First-principles data

MoSi2-type OsAl2, +0.8% (001) biaxial strain; GW (G0W0 from PBE); calculated minimum direct energy gap 1.694 eV
Li2PbMgP2O8 [P-3]; SevenNet-0 (machine-learned potential); bulk modulus B0 84 GPa